DFT results

Compound  Method  Remark  Thermodynamic threshold (T = 0 K) [eV]
loss of Cl⁻ from ReOCl₂ on gas-phase electron attachment to leave neutral ReOCl  PBE0-D3(BJ)//ωB97X-D3(BJ)  not checked against measurements  0.81
gas-phase ion-pair formation e⁻ + GeH3(tBu) → GeH2(tBu)⁺ + H⁻ + e⁻  ωB97M-V//ωB97X-D3(BJ)  not checked against measurements  9.74